According to r2SCAN meta-GGA, the Cl-decorated Σ5 (310)[001] symmetric tilt grain boundary in bcc Mo (segregant areal density 1.27 nm^-2) (remark: this method missed its lab check) has a most negative segregation energy among the sites, from the most stable site in bulk Mo (negative = attractive) of -1.80 eV.